| formula | space group | case | experiment | functional | remark | result |
|---|---|---|---|---|---|---|
| GaPdY₂ | Fm3̄m | (110) slab, film thickness 12.4 Å | - | HSE06 | - | density of states within about 0.2 eV of the Fermi energy 0.616 states/eV per atom |
| SrMo6Se8 | R-3 | P substituting for Se (3-fold site), 1 in 16 | - | PBEsol | - | substitution energy 1.07 eV |
| body-centered cubic V | - | point defect Ti_V, Ti doping level: 3.12% | - | r2SCAN | - | density of states within about 0.4 eV of the Fermi energy 1.596 states/eV per atom |
| GeCu₂O₄ | C2/c | point defect Fe_Ge, sublattice concentration 1/4 | - | r2SCAN | - | net spin magnetisation per cell 4 μB; largest local magnetic moment (spin contribution) 3.463 μB |
| In7Ag | P-6m2 | - | - | HSE06 | - | density of states within about 0.4 eV of the Fermi energy 0.377 states/eV per atom |
| Sn₂Ca | - | (101̄0)-cut slab, thickness of about 12 Å, with substitution of the outermost Sn by Ga | - | PBEsol+D3(BJ) | - | workfunction 4.05 eV |
| Pt5CdP | P4/mmm | neutral P-on-Pt antisite (11-fold site), 28-atom cell | - | r2SCAN | - | density of states within about 0.4 eV of the Fermi energy 0.307 states/eV per atom |
| La3Ga | P63/mmc | Si substituting for Ga, 1 in 6 | - | MS1 | - | density of states within about 0.4 eV of the Fermi energy 0.979 states/eV per atom |
| PdMoTi₂ | Fm3̄m | - | - | r2SCAN | - | unit-cell parameter a 6.266 Å |
| ZnHf₄Mg | P4/mmm | (110) slab, film thickness 8.9 Å | - | HSE06 | - | computed electronic band gap 0.00 eV |
| Ga₆NiLa₂ | Fm3̄m | - | - | v2-sregTM | - | density of states within about 0.2 eV of the Fermi energy 0.317 states/eV per atom |
| Al₄Co₂TaTi | P4mm | point defect Hf_Ta, sublattice concentration 1/4 | - | HSE06 | - | substitution energy -0.31 eV |
| AuNi₃Sb₈ | R3̄ | neutral point defect Ni_Sb (next to 3 Ni and 1 Sb), vs. pure elements, 48 atoms/cell | - | HSE06 | doubtful: it includes the strain energy of another functional's geometry | energy of formation 2.40 eV |
| CuH₆N₂Br | C2/c | point defect Zn_Cu, sublattice concentration 1/4 | - | LDA | doubtful: it includes the strain energy of another functional's geometry | substitution energy 1.35 eV |
| Al₃InN₄ | Pm | point defect O_N (site 2 of 8), sublattice concentration 1/16 | - | HSE12 | - | computed widest gap in the density of states around E_F 1.915 eV; computed E_LUMO − E_HOMO 0.802 eV; net spin magnetisation per cell 1 μB; largest local magnetic moment (spin contribution) 0.112 μB |
| ZnTe | F-43m | S substituting for Te, 6.25% S | undoped ZnTe (cubic, F-43m): band gap = 2.25 eV (300 K) | HSE06 | - | computed widest gap in the density of states around E_F 2.102 eV; computed E_LUMO − E_HOMO 2.102 eV |
| CdPb₂SSe₂ | Imm2 | (100) slab, film thickness 10.3 Å | - | r2SCAN+SOC | doubtful: it includes the strain energy of another functional's geometry | surface energy per unit area 0.55 J m-2 |
| PtHfS₂Se₂ | P3m1 | point defect Te_Se (next to 3 Pt), sublattice concentration 1/8 | - | rVV10 | - | computed widest gap in the density of states around E_F 0.242 eV; computed E_LUMO − E_HOMO 0.242 eV |
| GaRuMg | Amm2 | (100) slab, film thickness 10.5 Å | - | HISS | - | workfunction 4.29 eV |
| Co₇Zr₄Ge₃Si₃ | R3m | neutral point defect Vac_Co (6-fold site), 34-atom simulation cell | - | LDA | doubtful: the average over energy may be far from the value at the Fermi level itself, and can even change the other way | density of states within about 0.4 eV of the Fermi energy 0.544 states/eV per atom |
| Zn₅Hf₄Ca | P4/mmm | (110) slab, film thickness 7.0 Å | - | PET-OMAD-S (machine-learned potential) | - | surface energy per unit area 1.53 J m-2 |
| Rh₆BaGe₄ | P6̄m2 | neutral point defect Vac_Ge (9-fold site), vs. pure elements, 33 atoms/cell | - | PBEsol | - | energy of formation 4.65 eV |
| Pd₄Ti₃ | R3̄ | point defect Cu_Pd (8-fold site), sublattice concentration 1/16 | - | PBEsol | - | substitution energy 0.83 eV |
| MgPSe3 | - | sheet | - | LDA | - | CBM depth below vacuum 4.16 eV |
| ReMn₃Sr₄Si₄ | I4̄2m | - | - | PBEsol | - | mean atomic volume 23.2 Å³/atom |
| Sc8SnGe3Se4 | R-3m | - | - | r2SCAN-L | doubtful: it includes the strain energy of another functional's geometry | E_mix (ref. Sc₂GeSe and Sc₂SnSe, both R3̄m) 5.245 meV/atom |
| RuNi6Zn | P4/mmm | neutral Ni vacancy (next to 8 Ni, 2 Ru and 2 Zn), 32-atom cell | - | r2SCAN | - | mean outward NN displacement Δr around the defect -0.022 Å; largest displacement magnitude among host-lattice atoms 0.094 Å |
| Pt₃Pd₃FeCr | Amm2 | - | - | r2SCAN | - | mean interatomic distance between palladium and its 12 nearest neighbouring atoms 2.749 Å |
| Y₃Ca | P6̄m2 | (112̄0) slab, film thickness 7.2 Å | - | PET-OMat-S (machine-learned potential) | - | surface energy per unit area 0.78 J m-2 |
| TaHf₃S₂Se₆ | P2/m | isolated sheet, layer number N = 1 | - | r2SCAN+SOC | doubtful | density of states within about 0.2 eV of the Fermi energy 0.353 states/eV per atom |
| Sc₂As | P6̄2m | (101̄0) slab, film thickness 6.3 Å | - | HSE06 | - | workfunction 3.47 eV |
| Cu2HgSiS4 | Pmn21 | Zr substituting for Hg, 1 in 4 | - | PBEsol | - | substitution energy -1.41 eV |